Compound  Case  Method  Remark  Result
Si(100)-(2×1), with one H on each dimer atom  reaction Si-H* + Si3H8 → Si-SiH3* + SiH3(SiH3), 1.18 nm² cell, gas at 10 Pa  transition-state theory on optB88-vdW//r2SCAN+rVV10  r2SCAN+rVV10 missed its lab check on sticking probabilities  Arrhenius E_a of the reaction from the adsorbed state at 250 °C 2.23 eV; base-10 logarithm of the unimolecular rate constant from the adsorbed state in s⁻¹ at 250 °C -8.8; log10 of the rate constant of the reverse reaction in s⁻¹ at 250 °C -9.7; log10 of the reactive sticking coefficient at 250 °C -21.1
a-WO3 surface (4.1 OH nm⁻²) representing the native oxide of tungsten  reaction O-H* + Hf(NMe2)4 → O-Hf(NMe2)3* + HNMe2 (Hf(NMe2)4 = tetrakis(dimethylamido)hafnium) at a full inhibitor layer of trimethoxy(propyl)silane (bound by Si(nPr)(OMe)3 + H* → SiC5H13O2* + CH4O; 2.0 per nm²), 1.46 nm² cell, gas at 10 Pa  transition-state theory on rev-vdW-DF2//r2SCAN+rVV10  not checked against measurements; from a constrained structure, not a true saddle; its electronic state is in doubt; one patch of a glass that a learned potential made; with estimated vibrations  Arrhenius E_a of the reaction from the adsorbed state at 250 °C 1.01 eV; base-10 logarithm of the unimolecular rate constant from the adsorbed state in s⁻¹ at 250 °C 3.7
clean (110) surface of tungsten  reaction Ta(NMe2)5 → Ta(NMe2)4* + NMe2* (Ta(NMe2)5 = pentakis(dimethylamido)tantalum), 1.13 nm² cell, gas at 10 Pa  transition-state theory on rev-vdW-DF2//r2SCAN+rVV10  this method missed its lab check on sticking probabilities; the adsorbed molecule has a nearly broken bond  Arrhenius E_a of the reaction from the adsorbed state at 250 °C 0.05 eV; base-10 logarithm of the unimolecular rate constant from the adsorbed state in s⁻¹ at 250 °C 11.9
amorphous TiO2 with 4.1 OH per nm²  reaction [C4H9O3P]H* + MoO2Cl2 → [C4H9O3P]MoO2Cl* + HCl at a full inhibitor layer of butylphosphonic acid (bound by BuPO3H2 + OH* → PC4H10O3* + H2O; 3.4 per nm²), 1.46 nm² cell, gas at 10 Pa  transition-state theory on ωB97M-V//r2SCAN+rVV10  not checked against measurements; from a constrained structure, not a true saddle; one patch of a glass that a learned potential made; the products lie above the transition state; with estimated vibrations  Arrhenius E_a of the reaction from the adsorbed state at 400 °C 0.49 eV; base-10 logarithm of the unimolecular rate constant from the adsorbed state in s⁻¹ at 400 °C 9.6; log10 of the reactive sticking coefficient at 400 °C -4.7
a-SiO2 (F coverage: 4.1 nm⁻²)  reaction F* + aniline → NHPh* + HF, 1.45 nm² cell, gas at 10 Pa  transition-state theory on r2SCAN+rVV10  this method missed its lab check on sticking probabilities; one patch of a glass that a learned potential made; the slab has a lower form  Arrhenius E_a of the reaction from the adsorbed state at 250 °C 1.31 eV; log10 of the prefactor of the reaction from the adsorbed state in s⁻¹ at 250 °C 11.7; base-10 logarithm of the unimolecular rate constant from the adsorbed state in s⁻¹ at 250 °C -0.9; log10 of the rate constant of the reverse reaction in s⁻¹ at 250 °C 9.1; log10 of the reactive sticking coefficient at 250 °C -12.2
clean (110) surface of molybdenum  reaction C6H6N* + H2 → aniline + H* at a full inhibitor layer of aniline (bound by aniline → C6H6N* + ½ H2; 2.6 per nm²), 1.54 nm² cell, gas at 10 Pa  transition-state theory on optB88-vdW//r2SCAN+rVV10  r2SCAN+rVV10 missed its lab check on layers' densities and losses; a higher saddle may lie on the way  Arrhenius E_a of the reaction from the adsorbed state at 250 °C 1.26 eV; base-10 logarithm of the unimolecular rate constant from the adsorbed state in s⁻¹ at 250 °C -2.5; log10 of the rate constant of the reverse reaction in s⁻¹ at 250 °C 2.5; log10 of the reactive sticking coefficient at 250 °C -17.7
amorphous Si3N4 surface with 4.3 NH2 nm⁻² and 4.3 NH nm⁻²  reaction N-H* + Hf(OiPr)4 → N-Hf(OiPr)3* + iPrOH (Hf(OiPr)4 = tetraisopropoxohafnium) at a full inhibitor layer of acetic acid (bound by AcOH + NH2* → C2H3O2* + NH3; 4.3 per nm²), 1.16 nm² cell, gas at 10 Pa  transition-state theory on rev-vdW-DF2//r2SCAN+rVV10  not checked against measurements; crowded by its periodic images; its edge-sharing tetrahedra may be unusually reactive; one patch of a glass that a learned potential made; the slab has a lower form; with estimated vibrations  Arrhenius E_a of the reaction from the adsorbed state at 250 °C 1.72 eV; base-10 logarithm of the unimolecular rate constant from the adsorbed state in s⁻¹ at 250 °C -3.5
monoclinic ZrO2(-111), hydroxylated (4.5 bridging OH per nm²)  reaction O-H* + MoCl5 → O-MoCl4* + HCl at a full inhibitor layer of acetylacetone (enol) (bound by Hacac + OH* → C5H7O2* + H2O; 3.0 per nm²), 1.33 nm² cell, gas at 10 Pa  transition-state theory on r2SCAN+rVV10  not checked against measurements; an unconfirmed saddle; the adsorbed precursor is ionized, so this holds only at about one per cell; with estimated vibrations  Arrhenius E_a of the reaction from the adsorbed state at 400 °C 1.86 eV; log10 of the prefactor of the reaction from the adsorbed state in s⁻¹ at 400 °C 12.4; base-10 logarithm of the unimolecular rate constant from the adsorbed state in s⁻¹ at 400 °C -1.6
amorphous HfO2 with 6.7 OH per 100 Å² of surface  reaction Hf(NMe2)4 → HfC8H24N4(H)* (in which the surface's O-H bond parts, with what it took from the surface in brackets; Hf(NMe2)4 = tetrakis(dimethylamido)hafnium) at a full inhibitor layer of acetylacetone (enol) (bound by Hacac + OH* → C5H7O2* + H2O; 3.3 per nm²), less one molecule per cell,, 1.19 nm² cell, gas at 10 Pa  transition-state theory on r2SCAN+rVV10  not checked against measurements; from a constrained structure, not a true saddle; one patch of a glass that a learned potential made; the top may be a constrained point on the way into the layer; with estimated vibrations  Arrhenius E_a of the reaction from the adsorbed state at 250 °C 0.40 eV; log10 of the prefactor of the reaction from the adsorbed state in s⁻¹ at 250 °C 8.8; base-10 logarithm of the unimolecular rate constant from the adsorbed state in s⁻¹ at 250 °C 5.0; log10 of the rate constant of the reverse reaction in s⁻¹ at 250 °C 11.4; log10 of the forward rate per site in s⁻¹ at 250 °C, ignoring the reverse reaction -3.8
unpassivated a-Al2O3 slab without adsorbates  reaction aniline → NHPh* + H* (by N-H scission), 1.11 nm² cell, gas at 10 Pa  transition-state theory on r2SCAN+rVV10  this method missed its lab check on sticking probabilities; one patch of a glass that a learned potential made  Arrhenius E_a of the reaction from the adsorbed state at 250 °C 0.78 eV; log10 of the prefactor of the reaction from the adsorbed state in s⁻¹ at 250 °C 13.2; base-10 logarithm of the unimolecular rate constant from the adsorbed state in s⁻¹ at 250 °C 5.8; log10 of the rate constant of the reverse reaction in s⁻¹ at 250 °C 5.1; log10 of the forward rate per site in s⁻¹ at 250 °C, ignoring the reverse reaction 4.4
Si0.5Ge0.5(100)(2×1) at 1 ML H coverage (one H on each dimer atom)  reaction Ge-H* + Hf(NMe2)4 → Ge-Hf(NMe2)3* + HNMe2 (Hf(NMe2)4 = tetrakis(dimethylamido)hafnium), 1.22 nm² cell, gas at 10 Pa  transition-state theory on rev-vdW-DF2//r2SCAN+rVV10  this method missed its lab check on sticking probabilities; one random arrangement of the alloy  Arrhenius E_a of the reaction from the adsorbed state at 250 °C 0.25 eV; base-10 logarithm of the unimolecular rate constant from the adsorbed state in s⁻¹ at 250 °C 10.2; log10 of the rate constant of the reverse reaction in s⁻¹ at 250 °C 10.6; log10 of the reactive sticking coefficient at 250 °C -3.7
clean (111) surface of copper  reaction HfCl4 → HfCl3* + Cl* at a full inhibitor layer of pyridine (bound by pyridine → C5H4N* + ½ H2; 4.7 per nm²), less one molecule per cell,, 1.48 nm² cell, gas at 10 Pa  transition-state theory on r2SCAN+rVV10  not checked against measurements; from a constrained structure, not a true saddle; the inhibitors move aside, over an unknown barrier; the top may be a constrained point on the way into the layer; with estimated vibrations  Arrhenius E_a of the reaction from the adsorbed state at 250 °C 0.14 eV; log10 of the prefactor of the reaction from the adsorbed state in s⁻¹ at 250 °C 13.5; base-10 logarithm of the unimolecular rate constant from the adsorbed state in s⁻¹ at 250 °C 12.1; log10 of the rate constant of the reverse reaction in s⁻¹ at 250 °C 11.6; log10 of the forward rate per site in s⁻¹ at 250 °C, ignoring the reverse reaction 4.1
bare Ru(0001)  reaction [C2H3O2]* + HfCl4 → Cl* + [C2H3O2]HfCl3* at a full inhibitor layer of acetic acid (bound by AcOH → C2H3O2* + ½ H2; 7.6 per nm²), less one molecule per cell,, 1.57 nm² cell, gas at 10 Pa  transition-state theory on r2SCAN+rVV10  not checked against measurements; a higher saddle may lie on the way; with estimated vibrations  Arrhenius E_a of the reaction from the adsorbed state at 250 °C 0.69 eV; log10 of the prefactor of the reaction from the adsorbed state in s⁻¹ at 250 °C 13.1; base-10 logarithm of the unimolecular rate constant from the adsorbed state in s⁻¹ at 250 °C 6.4; log10 of the rate constant of the reverse reaction in s⁻¹ at 250 °C 1.2; log10 of the forward rate per site in s⁻¹ at 250 °C, ignoring the reverse reaction 4.1
bare TiN(100) slab  reaction [CH3O]* + Ru(tmm)(CO)3 → [CH3O]Ru(tmm)(CO)2* + CO (Ru(tmm)(CO)3 = tricarbonyl(trimethylenemethane)ruthenium) at a full inhibitor layer of trimethoxy(propyl)silane (bound by Si(nPr)(OMe)3 → SiC5H13O2* + CH3O*; 1.7 per nm²), 1.78 nm² cell, gas at 10 Pa  transition-state theory on rev-vdW-DF2//r2SCAN+rVV10  not checked against measurements; from a constrained structure, not a true saddle; its electronic state is in doubt; the constraint may raise the top; with estimated vibrations  Arrhenius E_a of the reaction from the adsorbed state at 250 °C 2.44 eV; base-10 logarithm of the unimolecular rate constant from the adsorbed state in s⁻¹ at 250 °C -10.4
AlN(0001), with NH2 on three in four of the top Al atoms and NH3 on the rest  reaction N-H* + MoO2(acac)2 → N-MoO(OH)(acac)2* (MoO2(acac)2 = bis(acetylacetonato)dioxomolybdenum), 1.00 nm² cell, gas at 10 Pa  transition-state theory on rev-vdW-DF2//r2SCAN+rVV10  this method missed its lab check on sticking probabilities; a higher saddle may lie on the way; crowded by its periodic images; other bonds change too; the polar slab has an unscreened field; with estimated vibrations  Arrhenius E_a of the reaction from the adsorbed state at 250 °C 1.28 eV; base-10 logarithm of the unimolecular rate constant from the adsorbed state in s⁻¹ at 250 °C -1.3; log10 of the rate constant of the reverse reaction in s⁻¹ at 250 °C 5.1; log10 of the forward rate per site in s⁻¹ at 250 °C, ignoring the reverse reaction -8.6
wurtzite CoO(0001) with 5.7 bridging OH per nm² (a model of cobalt's native oxide)  reaction C5H7O2* + H2O → Hacac + OH* at a full inhibitor layer of acetylacetone (enol) (bound by Hacac + OH* → C5H7O2* + H2O; 2.8 per nm²), 1.40 nm² cell, gas at 10 Pa  transition-state theory on optB88-vdW//r2SCAN+rVV10  r2SCAN+rVV10 missed its lab check on layers' densities and losses; a higher saddle may lie on the way; a lower path may exist; includes a rearrangement of the surface; the saddle may be that of another motion; this method nearly closes the oxide's gap  Arrhenius E_a of the reaction from the adsorbed state at 250 °C 1.62 eV; base-10 logarithm of the unimolecular rate constant from the adsorbed state in s⁻¹ at 250 °C -1.8
bare C54 TiSi2(001) surface  reaction Hf(NMe2)4 → C8H23HfN4* + H* (by C-H scission; Hf(NMe2)4 = tetrakis(dimethylamido)hafnium) at a full inhibitor layer of butanethiol (bound by BuSH → C4H9S* + H*; 5.1 per nm²), 1.57 nm² cell, gas at 10 Pa  transition-state theory on r2SCAN+rVV10  not checked against measurements; a higher saddle may lie on the way; an unconfirmed saddle; the slab has a lower form; with estimated vibrations  Arrhenius E_a of the reaction from the adsorbed state at 250 °C 3.27 eV; log10 of the prefactor of the reaction from the adsorbed state in s⁻¹ at 250 °C 8.1; base-10 logarithm of the unimolecular rate constant from the adsorbed state in s⁻¹ at 250 °C -23.4; log10 of the reactive sticking coefficient at 250 °C -38.0